DFT results

Sb2Se2Te (R3m) (-2% biaxial strain in the (0001) plane) was studied in PBE+D3, where its computed minimum direct band gap equals 0.432 eV.
Na3WN3 (Cc, no. 9) (biaxially strained by +1.5% in the (010) plane) was studied in PBE, where its electron effective mass equals 0.75 m0.
InGaBiCl (P6_3mc, no. 186) was studied in SevenNet-l3i5 (machine-learned potential) (remark: doubtful: it includes the strain energy of another functional's geometry), where its formation energy per atom equals -0.19 eV atom⁻¹.
Within PBEsol, TaGe (F-43m, no. 216) is found to have a volume of 24.1 A^3/atom.